Computed values

| compound | space group | functional | computed band-gap energy [eV] |
|---|---|---|---|
| tetragonal WTl<sub>2</sub>Cl<sub>6</sub> | I4/mmm | GW (G0W0@HSE06) | 1.99 |
| trigonal CoZnSrF<sub>6</sub> | P-31c | HSE06 hybrid DFT | 5.05 |
| orthorhombic VMnTlS<sub>3</sub> | Cmcm | HSE06 hybrid DFT | 1.40 |
| rhombohedral Mg<sub>2</sub>SbN | R-3m | HSE06 hybrid DFT | 0.00 |
| cubic RhBaKH<sub>6</sub> | F-43m | HSE06 hybrid DFT | 4.32 |
| rhombohedral W<sub>3</sub>PuK<sub>2</sub>O<sub>12</sub> | R-3m | HSE06 hybrid DFT | 2.70 |
| orthorhombic MnSO<sub>4</sub> | Pnma | HSE06 hybrid DFT | 5.80 |
| monoclinic Co<sub>4</sub>CdO<sub>8</sub> | C2/m | HSE06 hybrid DFT | 2.40 |
| hexagonal ZnMnMg<sub>14</sub> | P-6m2 | r2SCAN meta-GGA | 0.00 |
| orthorhombic CrNaRb<sub>2</sub>OF<sub>5</sub> | Fmm2 | HSE06 hybrid DFT | 2.49 |
| orthorhombic BaS<sub>6</sub> | Pbca | HSE06 hybrid DFT | 1.91 |
| cubic V<sub>4</sub>MnSe<sub>8</sub> | F-43m | HSE06 hybrid DFT | 1.04 |